DFT results

With GGA-PBEsol, we obtain for the (110) surface of L10 NiFe [P4/mmm] (7.0 Å film) a surface energy of 2.76 J/m².

Calculations on As4S4TeSe [Imm2] with r2SCAN+D3(BJ) yield a volume of 28.2 Å³ per atom.

Calculations on the (11-20) surface of RuPt [P-6m2] (6.8 Å film) with LDA yield a density of states within about 0.2 eV of the Fermi level of 1.531 states/eV per atom.

With GGA-PBE, we obtain for the (101) surface of Bi2O2Se [I4/mmm] (11.2 Å film) an electron affinity of 3.25 eV.

With GGA-PBEsol, we obtain for Ge7C [P3m1] a bulk modulus of 80 GPa.

With r²SCAN, we obtain for the (100) face of HfO4W [Pmn21] (9.1 Å thick) (remark: doubtful: it includes the strain energy of another functional's geometry) a surface energy of 1.13 J/m².

Calculations on As_S (4-fold site) in a sheet of HfS3 (doped with 16.7% arsenic) with GGA-PBEsol yield a lattice constant a of 3.506 Å, a lattice constant b of 5.156 Å, a height between the outermost atoms of 6.042 Å, a mean distance from the doped site to its 4 nearest neighbours of 2.736 Å and a change in area per atom of 0.680 %.

With r²SCAN, we obtain for the (010) face of HfO4Zr [Pmmn] (5.4 Å thick) an ionization potential of 4.94 eV.

Calculations on HfPdPtSi2Zr [Pmc21] with MACE-MPA-0 (machine-learned potential) yield an energy of formation of -1.07 eV per atom.

Calculations on Zr substituting for W (site 2 of 4) in W4Ge3Si5 [Cm] (1 in 12) with optB88-vdW yield a density of states within about 0.4 eV of the Fermi level of 0.223 states/eV per atom.

With WC, we obtain for Ge_In in InN3ScY [C2/m] (doped with 25% germanium) a computed widest gap near the Fermi level of 0.903 eV and a computed gap between filled and empty levels of 0.000 eV.

Calculations on quartz (O2Si) [P3121] with LDA yield a computed band gap of 5.62 eV. Experimentally, O2Si (P3121) has a band gap of 8.9 eV (α-quartz).